DFT results

| crystal | system | functional | nearest-neighbour Ru–O distance, charge state +4 [Å] | displacement of Ru from the lattice site in charge state +4 [Å] | nearest-neighbour Ru–O distance, charge state +3 [Å] | displacement of Ru from the lattice site in charge state +3 [Å] | nearest-neighbour Ru–O distance, charge state +2 [Å] | displacement of Ru from the lattice site in charge state +2 [Å] |
|---|---|---|---|---|---|---|---|---|
| cubic dysprosium oxide | ruthenium-on-dysprosium substitution, on the 8a site with 6 O neighbours at a mean 2.28 Å | DD-RSH-CAM | 1.84 | 0.23 | 1.86 | 0.12 | 1.96 | 0.00 |